Calculated properties

compound  symmetry  functional  result
BaSrZnTeO₆  F4̄3m, #216  SevenNet-0 (machine-learned potential)  volume per atom 13.6 Å³ per atom
Ba₂CaO₃  C2/c, #15  DD-r2SCANH  calculated energy gap 5.69 eV